GGA-PBEsol gives Hf2SrN3 (space group C2/m) a density of states within about 0.4 eV of the Fermi level of 0.251 states/eV per atom.
r2SCAN+SOC gives As substituting for Sn in Ti5Sn3 (space group P63/mcm) (1 in 12) a density of states within about 0.4 eV of the Fermi level of 0.822 states/eV per atom.
HSE gives a neutral Sc-on-Ba antisite in BaSc2Pt2 (space group I4/mmm) (25-atom cell) a density of states within about 0.4 eV of the Fermi level of 0.679 states/eV per atom.
GGA-PBEsol gives a neutral Mg antisite on the Ag site (site 4 of 5) in AlAg12Mg3 (space group P4/mmm) (32-atom cell) a density of states within about 0.4 eV of the Fermi level of 0.312 states/eV per atom.
r2SCAN+rVV10 predicts that Br substituting for Te (site 1 of 3) in Hf5Te8 (space group C2/m) (1 in 16) has a density of states within about 0.4 eV of the Fermi level of 0.470 states/eV per atom.
GGA-PBEsol gives TaCaSr2O6 (space group P21/c) a density of states within about 0.4 eV of the Fermi level of 0.992 states/eV per atom.
HSE gives Nb2Zr3Hf3N8 (space group C2/m) a density of states within about 0.4 eV of the Fermi level of 0.264 states/eV per atom.
mBEEF gives a Pb-on-Ti substitution in 1T-titanium diselenide (space group P-3m1) (1 in 9) a density of states within about 0.4 eV of the Fermi level of 0.278 states/eV per atom.
GGA-PBEsol predicts that a neutral Ga vacancy in GaPt2Mg (space group P63/mmc) (32-atom cell) has a density of states within about 0.4 eV of the Fermi level of 0.404 states/eV per atom.
r2SCAN+SOC predicts that a neutral Ti vacancy (site 2 of 3) in Ta4Ti3SiC4 (space group P3m1) (48-atom cell) has a density of states within about 0.4 eV of the Fermi level of 0.450 states/eV per atom.
GGA-PBEsol predicts that Zn substituting for Si (5-fold site) in ZrNi2Si3 (space group C2/m) (1 in 24) has a density of states within about 0.4 eV of the Fermi level of 0.400 states/eV per atom.
HISS predicts that In substituting for Si in Ba2Ga3Si (space group Fmmm) (1 in 4) has a density of states within about 0.4 eV of the Fermi level of 0.353 states/eV per atom.
r²SCAN predicts that Ca substituting for La (site 1 of 2) in La2CoSi (space group R3m) (1 in 14) has a density of states within about 0.4 eV of the Fermi level of 1.056 states/eV per atom.
HSE gives Bi2GaHf6 (space group P-62m) a density of states within about 0.4 eV of the Fermi level of 0.276 states/eV per atom, a shear modulus (Hill average) of 60.92 GPa, a Young's modulus (Hill average) of 155.3 GPa, an elastic constant C11 of 207.2 GPa, an elastic constant C12 of 85.48 GPa and an elastic constant C13 of 74.65 GPa.
WC predicts that HfTiAu8Zn6 (space group Cmmm) has a density of states within about 0.4 eV of the Fermi level of 0.456 states/eV per atom.
OFR2 gives InAgAu2Sb (space group P3m1) a density of states within about 0.4 eV of the Fermi level of 0.385 states/eV per atom.
LAK gives MoTa2CN2 (space group Pm) a density of states within about 0.4 eV of the Fermi level of 0.174 states/eV per atom.
optB88-vdW predicts that MgPdGa (space group P-6m2) (remark: doubtful) has a density of states within about 0.4 eV of the Fermi level of 0.327 states/eV per atom.
HSE gives In3Pt2 (space group P-3m1) a density of states within about 0.4 eV of the Fermi level of 0.189 states/eV per atom.
AM05 gives a Ta-on-Mo substitution (site 2 of 2) in MoTiC (space group R3m) (1 in 8) a density of states within about 0.4 eV of the Fermi level of 0.783 states/eV per atom.
GGA-PBEsol predicts that a neutral Zn vacancy in ZnPVO5 (space group C2/c) (32-atom cell) has a density of states within about 0.4 eV of the Fermi level of 0.308 states/eV per atom, a spin polarisation near the Fermi level of 99.95 %, a net spin moment of the cell of 6 μB and a largest spin moment on one atom of 1.217 μB.
HSE predicts that a neutral Ge antisite on the Nb site in NbZrCGe (space group P-3m1) (32-atom cell) has a density of states within about 0.4 eV of the Fermi level of 0.312 states/eV per atom.
r²SCAN gives MoWTa2S8 (space group P-6m2) a density of states within about 0.4 eV of the Fermi level of 0.326 states/eV per atom.
GGA-PBEsol predicts that a neutral H interstitial defect in Cu2RuBa3O9 (space group P-3m1) (30-atom cell) has a density of states within about 0.4 eV of the Fermi level of 0.480 states/eV per atom, a spin polarisation near the Fermi level of 28.55 %, a net spin moment of the cell of 2.729 μB and a largest spin moment on one atom of 0.741 μB.